First-principles data

formula & symmetry & case & theory & independent-particle electronic dielectric constant \\
\hline
YAgZnP2 & P3m1 & gap: HSE06, wavelength: 589, thickness: 500 & r2SCAN with independent particles and HSE06's gap & 13.35 \\